Computed values

optB88-vdW//rev-vdW-DF2 predicts that the reaction cyclo[C(C(C)(CH2))CHCHCCHCH]* → cyclo[C(C(C)(CH))CHCHCCHCH]* + H* on Ru(10-11) (remark: the same calculation in rev-vdW-DF2 missed its lab check) has an intrinsic activation energy of the surface step, from the adsorbed reactant of 0.87 eV. r²SCAN+rVV10//rev-vdW-DF2 gives *PF₂O → *PF₂ + *O over Rh(111) (remark: the same calculation in rev-vdW-DF2 missed its lab check; the slab's lower magnetic state isn't used) an intrinsic activation energy of the surface step, from the adsorbed reactant of 1.52 eV. rev-vdW-DF2 predicts that *CFO → *CO + *F over Mo(110) (remark: this method missed its lab check) has an intrinsic activation energy of the surface step, from the adsorbed reactant of 0.18 eV. RPBE//rev-vdW-DF2 gives the dissociation of adsorbed COOH into adsorbed CO and OH on Si-terminated C49 TiSi₂(021) (lattice parameters a < c < b) an intrinsic activation energy of the surface step, from the adsorbed reactant of 0.83 eV. RPBE//rev-vdW-DF2 gives the reaction HF* → F* + H* on Al/Ni-terminated NiAl(110) an intrinsic activation energy of the surface step, from the adsorbed reactant of 0.24 eV and a saddle-point energy with respect to the gaseous reactant of 0.23 eV. r²SCAN+rVV10//rev-vdW-DF2 predicts that the reaction C6H6* → cyclo[CCHCHCHCHCH]* + H* on N/Ti-terminated TiN(100) (remark: the same calculation in rev-vdW-DF2 missed its lab check) has an intrinsic activation energy of the surface step, from the adsorbed reactant of 1.57 eV and a saddle-point energy with respect to the gaseous reactant of 0.79 eV. rev-vdW-DF2 predicts that the reaction cyclo[CH(SiCl)CHCHCHCH]* → cyclo[CH(Si)CHCHCHCH]* + Cl* on Si-terminated TiSi(210) (axes b < c < a) (remark: this method missed its lab check) has an intrinsic activation energy of the surface step, from the adsorbed reactant of 0.28 eV. r²SCAN+rVV10//rev-vdW-DF2 gives the reaction CH3C(CH2)(CH3)N* → CH3C(CH3)N* + CH2* on Si-terminated Mo3Si(110) (remark: the same calculation in rev-vdW-DF2 missed its lab check) an intrinsic activation energy of the surface step, from the adsorbed reactant of 1.38 eV. RPBE//rev-vdW-DF2 predicts that the reaction cyclo[CCHCH(O)CHCHCH]* → cyclo[CCCH(O)CHCHCH]* + H* on Ir(211) has an intrinsic activation energy of the surface step, from the adsorbed reactant of 0.77 eV. r²SCAN+rVV10//rev-vdW-DF2 gives SiCl₂CH₂CHCH₂_ads → SiClCH₂CHCH₂_ads + Cl_ads on silicon-terminated CoSi₂(111) (remark: the same calculation in rev-vdW-DF2 missed its lab check) an intrinsic activation energy of the surface step, from the adsorbed reactant of 0.48 eV. r²SCAN+rVV10//rev-vdW-DF2 predicts that the decomposition of surface-bound AlH(CH₃)₂F to surface-bound AlH(CH₃)F and CH₃ on aluminum-terminated Al₃Ti(110) (remark: the same calculation in rev-vdW-DF2 missed its lab check) has an intrinsic activation energy of the surface step, from the adsorbed reactant of 0.11 eV. rev-vdW-DF2 predicts that the reaction AlH(CH2CHCH2)* → AlH* + CH2CHCH2* on Al/Rh-terminated RhAl(110) (remark: this method missed its lab check) has an intrinsic activation energy of the surface step, from the adsorbed reactant of 0.85 eV. r²SCAN+rVV10//rev-vdW-DF2 gives *CH₃CHI → *CH₃CH + *I over Cu(111) (remark: the same calculation in rev-vdW-DF2 missed its lab check) an intrinsic activation energy of the surface step, from the adsorbed reactant of 0.07 eV. optB88-vdW//rev-vdW-DF2 gives the adsorbed-state conversion of Hf(NH₃)I₃ into Hf(NH₂)(HI)I₂ on (100)-oriented HfN with hafnium/nitrogen surface termination (remark: the same calculation in rev-vdW-DF2 missed its lab check; the program warned about an electronic state) an intrinsic activation energy of the surface step, from the adsorbed reactant of 1.59 eV. r²SCAN+rVV10//rev-vdW-DF2 predicts that the transfer of one H atom from adsorbed SiHN(C(CH₃)(NCH(CH₃)₂))(CH(CH₃)₂) to the Ni-terminated δ-Ni₂Si(100) surface (cell axes b < a < c) to leave adsorbed SiN(C(CH₃)(NCH(CH₃)₂))(CH(CH₃)₂) (remark: the same calculation in rev-vdW-DF2 missed its lab check; the surface itself rearranges) has an intrinsic activation energy of the surface step, from the adsorbed reactant of 0.30 eV. RPBE//rev-vdW-DF2 gives the MoSi₂(101̄1) surface reaction SiH₂I* → SiH₂* + I* (hexagonal crystal structure, Si-terminated slab) (remark: the surface itself rearranges) an intrinsic activation energy of the surface step, from the adsorbed reactant of 0.08 eV. optB88-vdW//rev-vdW-DF2 predicts that SiHF₃_ads → SiHF₂_ads + F_ads on silicon-terminated NbSi₂(101̄2) (remark: the same calculation in rev-vdW-DF2 missed its lab check) has an intrinsic activation energy of the surface step, from the adsorbed reactant of 0.39 eV and a saddle-point energy with respect to the gaseous reactant of 0.08 eV.